Computed values

We ran DFT-PBEsol on Ru<sub>2</sub>Si(100) surface in C2/m, no. 12 (9.7 Å film) and found that its work function Φ is 4.25 eV.
We ran r²SCAN+SOC on TaMoW2B2 in Cmmm and found that its N(E) within ~0.4 eV of E<sub>F</sub> is 0.392 states/eV per atom.
We ran DFT-PBEsol on a (100)-oriented surface of Ru<sub>2</sub>ErSi<sub>2</sub> in I4/mmm (8.3 Å slab) (remark: doubtful) and found that its N(E) within ~0.2 eV of E<sub>F</sub> is 2.050 states/eV per atom.
When a 2D sheet of ordered SnS<sub>1.5</sub>Te<sub>0.5</sub> in C2/m, no. 12 (1 layer) is calculated with r²SCAN+D3(BJ)-ATM+SOC, the E<sub>vac</sub> − E<sub>CBM</sub> is 5.26 eV.
When a neutral Zr vacancy in Hf2ZrS4Te2 in P3m1 (36-atom cell) is calculated with rVV10, the N(E) within ~0.4 eV of E<sub>F</sub> is 0.245 states/eV per atom.
When Zr<sub>5</sub>Te<sub>6</sub> in P-3m1, no. 164 is calculated with DFT (LDA), the N(E) within ~0.4 eV of E<sub>F</sub> is 0.629 states/eV per atom.
We ran DFT-HSE06 on RaPbTeO<sub>6</sub>(11-20) surface in P312, no. 149 (8.3 Å film) and found that its ionization potential (IP) is 7.93 eV.
When a (001) film of TiO2 (about 7 Å thick) is calculated with DFT-PBEsol, the E<sub>vac</sub> − E<sub>CBM</sub> is 4.16 eV.